Computed values

[r²SCAN] 211 MAX phase Cr₂AlC: D_calc = 5.27 g cm⁻³, energy relative to the most stable decomposition products = -14 meV/atom, cohesive energy = 4.68 eV atom⁻¹, electronic DOS g(E_F) = 0.43 per eV per atom; vs observed: density = 5.1 g/cm³
[r²SCAN+U] Mg₄W₂O₉ (C2/c): theoretical smallest direct gap = 1.66 eV, theoretical band gap with SOC = 1.56 eV